DFT results

Formula, System, Method, Remark, Harmonic vibrational frequency [cm⁻¹]
"hydroxylated α-cristobalite SiO2(101) (single silanols, 4.9 OH/nm²)", "band of the bend of CH bonded to two C and Ir (mixed with the rock of CH2 bonded to two C; the 7th highest in wavenumber of 8 such; one mode per cell) at the reacting site after the step O-H* + Ir(EtCp)(cod) → O-Ir(cod)* + EtCpH (cod = 1,5-cyclooctadiene), 1.6 nm² surface cell", rev-vdW-DF2, such values missed their lab check in r2SCAN+rVV10; the product may have lower forms, 884